- H-capped silicon (100)-(2×1) surface, one H on each atom of the dimers, reaction Si-H* + SiMe3(NMe2) → Si-SiMe3* + HNMe2 (SiMe3(NMe2) = (dimethylamino)trimethylsilane), 1.18 nm² cell, gas at 10 Pa: transition-state theory on r2SCAN+rVV10 (remark: this method missed its lab check on sticking probabilities) activation energy of the reaction from the adsorbed state, from the local Arrhenius slope at 250 °C 1.36 eV, log₁₀ of the Arrhenius prefactor for the surface reaction starting from the adsorbed state, in s⁻¹, at 250 °C 11.1, base-10 logarithm of the unimolecular rate constant from the adsorbed state in s⁻¹ at 250 °C -2.1, log10 of the reverse rate constant in s⁻¹ at 250 °C 0.5, log10 of the fraction of impinging molecules that react at 250 °C -15.7
- amorphous HfO2 with 6.7 OH per nm², reaction [C2H5S]* + HfCp(NMe2)3 → NMe2* + [C2H5S]Hf(C5H5)(NMe2)2 (HfCp(NMe2)3 = (cyclopentadienyl)tris(dimethylamido)hafnium) at a full inhibitor layer of ethanethiol (bound by EtSH + OH* → C2H5S* + H2O; 3.3 per nm²), less one molecule per cell,, 1.19 nm² cell, gas at 10 Pa: transition-state theory on rev-vdW-DF2//r2SCAN+rVV10 (remark: not checked against measurements; a lower path may exist; from a constrained structure, not a true saddle; one patch of a glass that a learned potential made; the products lie above the transition state; with estimated vibrations) activation energy of the reaction from the adsorbed state, from the local Arrhenius slope at 250 °C 0.99 eV, base-10 logarithm of the unimolecular rate constant from the adsorbed state in s⁻¹ at 250 °C -1.5, log10 of the reverse rate constant in s⁻¹ at 250 °C 6.0, log10 of the fraction of impinging molecules that react at 250 °C -11.3
- clean W(110), reaction NMe3 → C3H8N* + H* (by C-H scission; NMe3 = trimethylamine), 1.13 nm² cell, gas at 10 Pa: transition-state theory on r2SCAN+rVV10 (remark: this method missed its lab check on sticking probabilities) activation energy of the reaction from the adsorbed state, from the local Arrhenius slope at 250 °C 0.42 eV, log₁₀ of the Arrhenius prefactor for the surface reaction starting from the adsorbed state, in s⁻¹, at 250 °C 12.5, base-10 logarithm of the unimolecular rate constant from the adsorbed state in s⁻¹ at 250 °C 8.4, log10 of the reverse rate constant in s⁻¹ at 250 °C -2.3, log10 of the fraction of impinging molecules that react at 250 °C 0.0
- m-ZrO2(-111) hydroxylated with 4.5 bridging OH nm⁻², reaction O-H* + Zr(NMe2)4 → O-Zr(NMe2)3* + HNMe2 (Zr(NMe2)4 = tetrakis(dimethylamido)zirconium) at a full inhibitor layer of bis(dimethylamino)dimethylsilane (bound by SiMe2(NMe2)2 + H* → SiC4H12N* + C2H7N; 2.3 per nm²), less one molecule per cell,, 1.33 nm² cell, gas at 10 Pa: transition-state theory on HSE06-D3(BJ)//r2SCAN+rVV10 (remark: not checked against measurements; with estimated vibrations) activation energy of the reaction from the adsorbed state, from the local Arrhenius slope at 250 °C 0.45 eV, base-10 logarithm of the unimolecular rate constant from the adsorbed state in s⁻¹ at 250 °C 8.8, log10 of the reverse rate constant in s⁻¹ at 250 °C 7.9, log10 of the fraction of impinging molecules that react at 250 °C 0.0
- bare TiN(100), reaction [C6H13S]* + Ru(tmm)(CO)3 → [C6H13S]Ru(tmm)(CO)2* + CO (Ru(tmm)(CO)3 = tricarbonyl(trimethylenemethane)ruthenium) at a full inhibitor layer of hexanethiol (bound by HexSH → C6H13S* + ½ H2; 5.6 per nm²), 1.78 nm² cell, gas at 10 Pa: transition-state theory on optB88-vdW//r2SCAN+rVV10 (remark: not checked against measurements; from a constrained structure, not a true saddle; its electronic state is in doubt; with estimated vibrations) activation energy of the reaction from the adsorbed state, from the local Arrhenius slope at 250 °C 6.80 eV, base-10 logarithm of the unimolecular rate constant from the adsorbed state in s⁻¹ at 250 °C -54.2
- a-Al2O3 (7.2 OH/nm²) after the reaction O-H* + Ru(tmm)(CO)3 → O-Ru(CO)3(tmm·H)*, reaction Ru(CO)3(tmm·H)* + H2 → Ru(CO)2(tmm·H)(H2)* + CO, 1.11 nm² cell, gas at 10 Pa: transition-state theory on HSE06-D3(BJ)//r2SCAN+rVV10 (remark: not checked against measurements; a higher saddle may lie on the way; a lower path may exist; one patch of a glass that a learned potential made; the ligand could probably leave far faster unaided; the precursor's own reaction is doubtful; the saddle covers only part of the step; the saddle may be that of another motion; the slab has a lower form; with estimated vibrations) activation energy of the reaction from the adsorbed state, from the local Arrhenius slope at 250 °C 1.38 eV, base-10 logarithm of the unimolecular rate constant from the adsorbed state in s⁻¹ at 250 °C 1.0, log10 of the reverse rate constant in s⁻¹ at 250 °C 9.3, log10 of the fraction of impinging molecules that react at 250 °C -11.5
- amorphous SiO2 surface bearing 4.1 OH groups per nm², reaction O-H* + SiCl4 → O-SiCl3* + HCl, 1.45 nm² cell, gas at 10 Pa: transition-state theory on optB88-vdW//r2SCAN+rVV10 (remark: r2SCAN+rVV10 missed its lab check on sticking probabilities; one patch of a glass that a learned potential made; the adsorbed and transition states count from slightly different forms of the surface; the slab has a lower form) activation energy of the reaction from the adsorbed state, from the local Arrhenius slope at 250 °C 1.21 eV, base-10 logarithm of the unimolecular rate constant from the adsorbed state in s⁻¹ at 250 °C -0.4
- clean Mo(110), reaction MoCl5 → MoCl4* + Cl* at a full inhibitor layer of hexafluoroacetylacetone (enol) (bound by Hhfac → C5HO2F6* + ½ H2; 2.6 per nm²), 1.54 nm² cell, gas at 10 Pa: transition-state theory on r2SCAN+rVV10 (remark: not checked against measurements; from a constrained structure, not a true saddle; the top may be a constrained point on the way into the layer; with estimated vibrations) activation energy of the reaction from the adsorbed state, from the local Arrhenius slope at 400 °C 0.73 eV, log₁₀ of the Arrhenius prefactor for the surface reaction starting from the adsorbed state, in s⁻¹, at 400 °C 12.2, base-10 logarithm of the unimolecular rate constant from the adsorbed state in s⁻¹ at 400 °C 6.7, log10 of the reverse rate constant in s⁻¹ at 400 °C 2.5, log10 of the site-normalised forward rate (s⁻¹) at 400 °C, reverse step neglected -2.5
- clean Pt(111), reaction Mo(PhEt)2 → Mo(PhEt)* + PhEt* (Mo(PhEt)2 = bis(ethylbenzene)molybdenum), 1.07 nm² cell, gas at 10 Pa: transition-state theory on rev-vdW-DF2//r2SCAN+rVV10 (remark: this method missed its lab check on sticking probabilities; crowded by its periodic images; from a constrained structure, not a true saddle; its electronic state is in doubt; the adsorbed molecule has a nearly broken bond; with estimated vibrations) activation energy of the reaction from the adsorbed state, from the local Arrhenius slope at 250 °C 0.79 eV, base-10 logarithm of the unimolecular rate constant from the adsorbed state in s⁻¹ at 250 °C 7.8
- amorphous TiO2 surface bearing 4.1 OH groups per nm², reaction O-H* + MoO2Cl2 → O-MoO2Cl* + HCl at a full inhibitor layer of 3-hexyne (bound by hexyne + H* → C6H11*; 2.7 per nm²), 1.46 nm² cell, gas at 10 Pa: transition-state theory on r2SCAN+rVV10 (remark: not checked against measurements; an unconfirmed saddle; one patch of a glass that a learned potential made; with estimated vibrations) activation energy of the reaction from the adsorbed state, from the local Arrhenius slope at 400 °C 0.28 eV, log₁₀ of the Arrhenius prefactor for the surface reaction starting from the adsorbed state, in s⁻¹, at 400 °C 13.2, base-10 logarithm of the unimolecular rate constant from the adsorbed state in s⁻¹ at 400 °C 11.1, log10 of the fraction of impinging molecules that react at 400 °C -2.0
- clean Cu(111), reaction HfCp(NMe2)3 → Hf(C5H5)(NMe2)2* + NMe2* (HfCp(NMe2)3 = (cyclopentadienyl)tris(dimethylamido)hafnium) at a full inhibitor layer of butanethiol (bound by BuSH → C4H9S* + ½ H2; 6.1 per nm²), 1.48 nm² cell, gas at 10 Pa: transition-state theory on optB88-vdW//r2SCAN+rVV10 (remark: not checked against measurements; a surface atom is drawn up, over an unknown barrier; from a constrained structure, not a true saddle; includes a rearrangement of the surface; the inhibitors move aside, over an unknown barrier; with estimated vibrations) activation energy of the reaction from the adsorbed state, from the local Arrhenius slope at 250 °C 2.39 eV, base-10 logarithm of the unimolecular rate constant from the adsorbed state in s⁻¹ at 250 °C -13.2, log10 of the fraction of impinging molecules that react at 250 °C -26.5
- clean Ru(0001), reaction [C2H3O2]* + Ru(dmbd)(CO)3 → [C2H3O2]Ru(dmbd)(CO)2* + CO (Ru(dmbd)(CO)3 = tricarbonyl(2,3-dimethylbutadiene)ruthenium) at a full inhibitor layer of acetic acid (bound by AcOH → C2H3O2* + ½ H2; 7.6 per nm²), 1.57 nm² cell, gas at 10 Pa: transition-state theory on r2SCAN+rVV10 (remark: not checked against measurements; an unconfirmed saddle; with estimated vibrations) activation energy of the reaction from the adsorbed state, from the local Arrhenius slope at 250 °C 2.36 eV, log₁₀ of the Arrhenius prefactor for the surface reaction starting from the adsorbed state, in s⁻¹, at 250 °C 11.7, base-10 logarithm of the unimolecular rate constant from the adsorbed state in s⁻¹ at 250 °C -11.0, log10 of the reverse rate constant in s⁻¹ at 250 °C 11.0, log10 of the fraction of impinging molecules that react at 250 °C -26.2
- clean C54-TiSi2(001) surface, reaction Ru(chd)(CO)3 → C9H7O3Ru* + H* (by C-H scission; Ru(chd)(CO)3 = tricarbonyl(1,3-cyclohexadiene)ruthenium), 1.57 nm² cell, gas at 10 Pa: transition-state theory on r2SCAN+rVV10 (remark: this method missed its lab check on sticking probabilities; includes a rearrangement of the surface; the adsorbed molecule has a nearly broken bond; the slab has a lower form; with estimated vibrations) activation energy of the reaction from the adsorbed state, from the local Arrhenius slope at 250 °C 0.80 eV, log₁₀ of the Arrhenius prefactor for the surface reaction starting from the adsorbed state, in s⁻¹, at 250 °C 12.9, base-10 logarithm of the unimolecular rate constant from the adsorbed state in s⁻¹ at 250 °C 5.2
- a-Si3N4 with 4.3 NH2/nm² and 4.3 NH/nm², reaction N-H* + SiPh(OMe)3 → N-SiPh(OMe)2* + MeOH (SiPh(OMe)3 = trimethoxy(phenyl)silane), 1.16 nm² cell, gas at 10 Pa: transition-state theory on optB88-vdW//r2SCAN+rVV10 (remark: r2SCAN+rVV10 missed its lab check on sticking probabilities; its edge-sharing tetrahedra may be unusually reactive; one patch of a glass that a learned potential made; the adsorbed and transition states count from slightly different forms of the surface; the slab has a lower form) activation energy of the reaction from the adsorbed state, from the local Arrhenius slope at 250 °C 1.26 eV, base-10 logarithm of the unimolecular rate constant from the adsorbed state in s⁻¹ at 250 °C -1.3
- AlN(0001) with 3/4 ML NH2 and 1/4 ML NH3 on the top-layer Al atoms, reaction N-H* + Hf(NMe2)4 → N-Hf(NMe2)3* + HNMe2 (Hf(NMe2)4 = tetrakis(dimethylamido)hafnium), 1.00 nm² cell, gas at 10 Pa: transition-state theory on optB88-vdW//r2SCAN+rVV10 (remark: r2SCAN+rVV10 missed its lab check on sticking probabilities; crowded by its periodic images; the polar slab has an unscreened field) activation energy of the reaction from the adsorbed state, from the local Arrhenius slope at 250 °C 0.70 eV, base-10 logarithm of the unimolecular rate constant from the adsorbed state in s⁻¹ at 250 °C 4.4, log10 of the fraction of impinging molecules that react at 250 °C -7.3
- bare Co(0001), reaction Ru(EtCp)2 → C14H17Ru* + H* (by C-H scission; Ru(EtCp)2 = bis(ethylcyclopentadienyl)ruthenium), 0.84 nm² cell, gas at 10 Pa: transition-state theory on r2SCAN+rVV10 (remark: this method missed its lab check on sticking probabilities; a lower, reacted state exists; crowded by its periodic images; the saddle may be that of another motion; with estimated vibrations) activation energy of the reaction from the adsorbed state, from the local Arrhenius slope at 250 °C 0.63 eV, log₁₀ of the Arrhenius prefactor for the surface reaction starting from the adsorbed state, in s⁻¹, at 250 °C 12.4, base-10 logarithm of the unimolecular rate constant from the adsorbed state in s⁻¹ at 250 °C 6.3, log10 of the reverse rate constant in s⁻¹ at 250 °C 3.3, log10 of the fraction of impinging molecules that react at 250 °C 0.0
- amorphous MoO3 with 4.1 OH per nm² (a model of molybdenum's native oxide), reaction [C4H9S]* + HfCl4 → Cl* + [C4H9S]HfCl3 at a full inhibitor layer of butanethiol (bound by BuSH + OH* → C4H9S* + H2O; 4.1 per nm²), 1.46 nm² cell, gas at 10 Pa: transition-state theory on HSE06-D3(BJ)//r2SCAN+rVV10 (remark: not checked against measurements; from a constrained structure, not a true saddle; one patch of a glass that a learned potential made; the products lie above the transition state; with estimated vibrations) activation energy of the reaction from the adsorbed state, from the local Arrhenius slope at 250 °C 1.61 eV, base-10 logarithm of the unimolecular rate constant from the adsorbed state in s⁻¹ at 250 °C -2.4, log10 of the fraction of impinging molecules that react at 250 °C -16.0